1. the gas-phase dissociative ionization e⁻ + Ti(SiMe3)(OMe)3 → Ti(SiMe3)(OMe)2 + OCH3⁺ (rearranged) + 2 e⁻: B2GP-PLYP-D3(BJ)//ωB97X-D3(BJ) (remark: not checked against measurements) thermochemical threshold energy at 0 K 11.85 eV
2. amorphous Ga-Zn oxide (Ga:Zn = 1:2), O atom (bonded to 2 Ga and 1 Zn at 1.82 to 1.95 Å), defect-free, quenched sample 6: r²SCAN (remark: such values missed their lab check; a learned potential made the glass) quadrupole coupling C_Q of ¹⁷O 4.87 MHz, field-gradient asymmetry η 0.79
3. amorphous multicomponent oxide with In, Ga and Zn cations in a mole ratio of 1:2:1, O atom (bonded to 2 Ga and 1 Zn; 3.24 Å from the defect) at an O vacancy with one H 3.5 Å away (charge -1; as H on metal; the missing O was bonded to 1 In and 2 Ga; the metals nearest to the vacant site are In at 1.5 Å, Ga at 1.7 Å, In at 2.6 Å, Ga at 2.9 Å and Ga at 3.2 Å): r²SCAN (remark: such values missed their lab check; a learned potential made the glass; metals trap two of the electrons, and in HSE06 such forms are almost never as stable as charge +1) quadrupole coupling C_Q of ¹⁷O 3.86 MHz, field-gradient asymmetry η 0.88
4. restructured clean β-Ga2O3(010) after O-to-F exchange of 10.2 O nm⁻² at 2 F per O removed, reaction O(surface) + 2 HF(g) → 2 F(surface) + H2O(g), periodic surface cell, 1.37 nm² in area: HSE06//r2SCAN+rVV10 (remark: not checked against measurements; a rebuilt layer, which a real surface needn't reach) mean reaction energy (from 7.3 per nm² up to this coverage) -0.57 eV
5. Hf monomer at a close-packed step on Pt(100): r2SCAN+rVV10 (remark: this method missed its lab check on metal adatoms; the adatom is metastable, as it's lower once it enters or rearranges the surface; the program warned about an electronic state) adsorption energy at the step's foot, from the free atom (negative if bound) -10.116 eV
6. a single Al adatom on Ru(0001) under 3% of biaxial tension: RPBE (remark: not checked against measurements) hopping diffusion barrier in the easiest direction 0.212 eV
7. the third transition state in the aqueous cleavage of the Si-Si bond of Si(OH)3-Si(GeH3)3 (a cluster model of SiGe) by F⁻, 3 further explicit waters, etchant at 1 mol/L, associative path; at this point: H transfer: ωB97M-V/SMD//B3LYP-D4 intrinsic atomic orbital charge on the central Si 1.95 e, intrinsic atomic orbital charge on the leaving Si -0.19 e
8. amorphous multicomponent oxide with In, Ga and Zn cations in a mole ratio of 1:3:6, O atom (bonded to 2 In and 1 Ga; 1.66 Å from the defect) at interstitial H (charge -1; as a hydroxyl; nearest metals Ga at 2.5 Å, Zn at 2.5 Å, In at 3.0 Å, In at 3.0 Å and Ga at 3.0 Å): r²SCAN (remark: not checked against measurements; a learned potential made the glass; it may ionize in a larger cell; metals trap two of the electrons, and in HSE06 such forms are almost never as stable as charge +1; without the cell's charged background, about 0.2 eV higher per unit of positive charge; with the core hole its sign may differ) initial-state O 1s binding-energy shift (relative to its element's mean in the defect-free film) -0.19 eV, initial-state O 1s binding-energy shift (relative to the same atom without the defect) 0.32 eV
9. organosilicate glass (SiCOH) with 25% of the bridging O atoms replaced by CH2 (Si32C16O48H32 supercell), reaction Si-O + CH3OH → Si-OCH3 + H-O of one molecule with one Si-O bond, one 1.64 Å bond chosen for a low-energy final state, first coordination shell 3 O + 1 C around the attacked Si and 2 Si around the leaving O, whose bond angle is 135°: rev-vdW-DF2 on r2SCAN+rVV10 geometries (remark: the same calculation in r2SCAN+rVV10 missed its lab check on reaction energies; the glass is a bond-switching model) reaction energy (from the free gas and the empty glass, negative if favourable) -0.22 eV
10. Cl-doped γ-InSe (space group R3m), 2% Cl on the Se sublattice, 3.4×10²⁰ cm⁻³, bulk layered compound, periodically repeated neutral dopant, 3-fold In-coordinated site in the top half of its layer along z, undoped r2SCAN+rVV10 lattice parameters, scalar-relativistic: r2SCAN on r2SCAN+rVV10 geometries (remark: not checked against measurements; the sampled k-points may miss some valleys) Fermi level above the conduction band edge (undoped host with as many electrons in jellium) 0.724 eV
11. aqueous-phase rupture of the Si–O linkage by the HF2⁻ ion in titanium silicate modeled as the cluster SiF3-OTi(OH)3, associative pathway, 3 additional explicit waters, etchant concentration 1 mol/L: ωB97M-V/SMD//B3LYP-D4 (remark: this method missed its lab check; includes the metal's uptake of water; the metal may hold too few waters; forms with a further bridge, which can be much lower, were left out) electronic energy of the reactant complex relative to the separated reactants -86.5 kJ/mol, electronic energy of the first transition state relative to the separated reactants (Si-F forms and H transfer) -69.5 kJ/mol, electronic energy of the first intermediate relative to the separated reactants (adduct) -124.0 kJ/mol, electronic energy of the second transition state relative to the separated reactants (Si-F forms) -91.8 kJ/mol, electronic energy of the second intermediate relative to the separated reactants (adduct) -155.1 kJ/mol, electronic energy of the third transition state relative to the separated reactants (3 H transfers) -89.5 kJ/mol
12. otherwise clean (110)-oriented AlAs surface, reaction Al(CH3)2* → AlCH3* + CH3* (decomposition of an adsorbed fragment; the group's CH3 moves to a surface Al atom that is bonded to its site, and its Al atom bonds to a surface As atom that is two bonds from its site) at two bonded surface atoms (Al-CH3 and As-Al(CH3)2), slab model with a 1.36 nm² lateral cell: RPBE//r2SCAN+rVV10 (remark: r2SCAN+rVV10 missed its lab check on barriers; the surface rearranged as it relaxed) activation barrier (largest rise from a minimum to a saddle) 0.25 eV, reverse barrier 0.40 eV
13. amorphous multicomponent oxide with In, Ga and Zn cations in a mole ratio of 3:2:1, O atom (bonded to 2 In and 1 Ga; 2.89 Å from the defect) at an O vacancy holding one H (charge -1; as H on metal; the missing O was bonded to 1 In and 2 Ga; nearest metals Ga at 1.8 Å, In at 2.4 Å, Ga at 2.8 Å, In at 3.4 Å and Ga at 3.5 Å): r²SCAN (remark: not checked against measurements; a learned potential made the glass; it may ionize in a larger cell; metals trap two of the electrons, and in HSE06 such forms are almost never as stable as charge +1; without the cell's charged background, about 0.2 eV higher per unit of positive charge; with the core hole its sign may differ) initial-state O 1s binding-energy shift (relative to its element's mean in the defect-free film) 0.16 eV, initial-state O 1s binding-energy shift (relative to the same atom without the defect) -0.02 eV
14. a-InGaO (In:Ga = 1:1), O atom (of a hydroxyl; neighbours Ga at 1.94 Å (which has 4 O), In at 2.28 Å (6 O), In at 2.40 Å (4 O); H at 1.004 Å; 1.0 Å from the defect) at interstitial H (charge -1; as a hydroxyl; nearest metals Ga at 2.3 Å, Ga at 2.6 Å, In at 2.6 Å, Ga at 2.6 Å and In at 2.7 Å): LAK on r2SCAN geometries (remark: such values missed their lab check; a learned potential made the glass; metals trap two of the electrons, and in HSE06 such forms are almost never as stable as charge +1; includes a lasting rearrangement of the glass; the sign means little, as η is near 1) quadrupole coupling C_Q of ¹⁷O -4.35 MHz, field-gradient asymmetry η 0.81
15. a single W adatom on Cu(111) with Ag in a quarter of its top layer: transition-state theory on RPBE with r2SCAN+rVV10's prefactor (remark: not checked against measurements; the added element's arrangement is assumed; the prefactor is assumed, and may be tenfold off) rate per path of exchange with a surface atom (25 °C) 14 s⁻¹, rate per path of exchange with a surface atom (100 °C) 2400 s⁻¹, rate per path of exchange with a surface atom (250 °C) 840000 s⁻¹, rate per path of exchange with a surface atom (400 °C) 2.2e+07 s⁻¹
16. monoclinic HfO2, N interstitial next to Hf-site Ta, charge -3, spin 1/2, about C1 symmetry, nucleus: Ta with 6 O at 1.98 to 2.33 Å and 1 N at 2.10 Å, part of the defect and with the most spin: r2SCAN on HSE06 geometries net spin on the atom (in its Voronoi cell) 0.624 electrons
17. a free-standing (010) film of 7 cation layers cut from θ (C2/m) Al2O3, indexed on a 11.8 × 2.9 × 5.6 Å cell, bare: r2SCAN+rVV10 (remark: not checked against measurements) surface energy (mean of both faces) 2.15 J/m2
18. reaction Zr(CH3)(Cp)* → Zr(Cp)* + CH3* on Al-terminated D023-ZrAl3(110): optB88-vdW//rev-vdW-DF2 (remark: this method puts whole depositions too far uphill) reaction energy (each species adsorbed separately) -0.13 eV
19. an O vacancy with added Cl near the interface of amorphous HfO2 on amorphous SiO2, 2.7 Å into the amorphous HfO2 from interface 1: HSE (remark: one site in one model; a metastable level; the glass itself may hold the carrier; this method missed its lab check) transition level above valence band of amorphous HfO2 (+2/+1) 0.53 eV, transition level above valence band of amorphous HfO2 (-1/-2) 5.08 eV, transition level above valence band of amorphous HfO2 (-2/-3) 5.04 eV
20. gaseous ZnMe2(NCMe), name: (acetonitrile)dimethylzinc: binary-encounter-Bethe (BEB) theory on G0W0 levels//ωB97X-D3(BJ) (remark: not checked against measurements) total electron-impact ionization cross section at 10 eV 0.251 Å², total electron-impact ionization cross section at 12 eV 0.802 Å², total electron-impact ionization cross section at 15 eV 2.43 Å², total electron-impact ionization cross section at 20 eV 5.84 Å², total electron-impact ionization cross section at 30 eV 11.0 Å², total electron-impact ionization cross section at 50 eV 15.3 Å²
21. 4H-SiC, C interstitial next to Si-site P, ground-state configuration in each charge state: r²SCAN (remark: not checked against measurements) transition level above valence band (0/-1) 1.63 eV, pressure coefficient of the transition level's height above the valence band (0/-1) 3 meV/GPa, pressure coefficient of the transition level's depth below the conduction band (0/-1) -1 meV/GPa
22. GaP, Cr interstitial, in the lowest-energy configuration along its migration path: HSE (remark: not checked against measurements) relaxation volume (charge +1, Fermi level at the valence band top) 12.8 Å³, relaxation volume (charge +1, Fermi level at the conduction band bottom) 9.6 Å³
23. silylated SiO2 (α-cristobalite, (101) face) with 2.4 –OSi(CH₃)₃ and 2.4 residual OH per nm², F atom (in a molecule with no bond to the surface; bonded to Cl) of intact adsorbed ClF3, coverage 0.61 × 10¹⁴ cm⁻²: r2SCAN on r2SCAN+rVV10 geometries (remark: one of several forms of this termination; at best metastable, as a reacted form is lower) Bader charge of F (ground state) -0.40 e
24. ordered Hf0.5Zr0.5O2 (space group Pc, #7), O vacancy next to Zr-site La, on the O sublattice with 1 Hf and 2 Zr neighbours, average bond length 2.11 Å, total magnetization 1 μB for q = +2 and 0 μB for q = +1: HISS + one-dimensional multiphonon theory with HSE06 coupling (remark: the host also self-traps holes; from an extrapolated curve; such values missed their lab check badly, and real capture can be far faster) direct multiphonon capture cross-section at 300 K (hole capture at charge +1) 1.3e-16 cm²
25. pristine aluminum (111) substrate, O atom (bonded to C and Si; O-C 1.44 Å, O-Si 1.61 Å; one of 2 alike) of intact adsorbed Si(OEt)4, coverage 0.91 × 10¹⁴ cm⁻²: r2SCAN on r2SCAN+rVV10 geometries (remark: the hole is probably overscreened in this small cell) Bader charge of O (with the core hole, counting its charge) -0.80 e, adsorbate's gain of Bader electrons with the core hole (which overstates the charge transfer) 0.38
26. a-HfO2 on monolayer WS2, O atom (bonded to 3 Hf at 2.01 to 2.28 Å; 2.4 Å from the defect's centre; 3.7 Å into the amorphous HfO2 from the interface) at an O vacancy (charge +2; 2.1 Å into the amorphous HfO2 from the interface) in a stack: r2SCAN ΔSCF on HSE06+D3(BJ) geometries (remark: atoms' shifts narrowly missed their lab check; one small model of the interface; includes a wider rearrangement of the stack) core-level O 1s binding-energy shift (relative to the same atom without the defect) 0.76 eV
27. wurtzite GaN (space group P63mc), Mn on Ga's site next to a vacancy of N, charge +3, spin 2, about Cs symmetry, nucleus: Ga with 4 N at 1.92 to 1.98 Å, 2.97 Å from the atom with the most spin, mean of 2 alike: DD-PBE0 on HSE06 geometries quadrupole coupling eQVzz/h of ⁶⁹Ga 15.0 MHz, net spin on the atom (in its Voronoi cell) 0.010 electrons
28. amorphous multicomponent oxide with In, Ga and Zn cations in a mole ratio of 5:1:6, In atom (neighbours O at 2.08, 2.11, 2.24, 2.26, 2.27 and 2.29 Å; nearest metal In at 3.07 Å; 2.6 Å from the defect) at interstitial H (charge +1; as a hydroxyl; nearest metals In at 2.4 Å, Zn at 2.5 Å, In at 2.6 Å, In at 2.7 Å and In at 3.0 Å): r2SCAN ΔSCF (remark: not checked against measurements; a learned potential made the glass; without the cell's charged background, about 0.2 eV higher per unit of positive charge) core-level In 3d binding-energy shift (relative to its element's mean in the defect-free film) 0.30 eV
29. a-GaZnO (Ga:Zn = 5:1), Ga atom (bonded to 4 O; 3.43 Å from the defect) at interstitial H (charge -1; as a hydroxyl; nearest metals Ga at 2.5 Å, Zn at 2.5 Å, Ga at 2.6 Å, Ga at 2.7 Å and Ga at 2.9 Å): LAK on r2SCAN geometries (remark: such values missed their lab check; a learned potential made the glass; metals trap two of the electrons) quadrupole coupling C_Q of ⁷¹Ga -8.8 MHz
30. HfH(NH2)F* → HfHF* + NH2* on Hf/N-terminated HfN(100): harmonic transition-state theory on rev-vdW-DF2 (remark: this method missed its lab check on barriers) log10 of the forward rate constant in s⁻¹ (200 °C) 0.2, log10 of the forward rate constant in s⁻¹ (300 °C) 2.5, log10 of the forward rate constant in s⁻¹ (400 °C) 4.0, log10 of the backward rate constant in s⁻¹ (300 °C, per site at unit coverages) 9.6
31. Si-Ge bond oxidation in an aqueous medium with H2O2 as the oxidizing agent (SiGe represented by a SiF3-Ge(GeH3)3 cluster), 1 M etchant, +3 explicit H2O, multi-step oxidation: B3LYP-D4/C-PCM (remark: this method missed its lab check; ωB97M-V's barriers for Ge and SiGe are far above those from measured etch rates) Gibbs energy rise at 25 °C (between the two points that set ωB97M-V's barrier) 48.8 kJ/mol
32. pristine AlN(10-10), N atom (in C2H6N; bonded to 2 C, and to Al of the surface) of reacted W(NtBu)2(NMe2)2 (split into C10H24N3W (on Al and N) and C2H6N (on Al)), coverage 0.59 × 10¹⁴ cm⁻²: HSE06 ΔSCF on r2SCAN+rVV10 geometries (remark: not checked against measurements; other products may be lower) core-level N 1s binding-energy shift (relative to N bonded to 2 C and W in gaseous W(NtBu)2(NMe2)2) -0.99 eV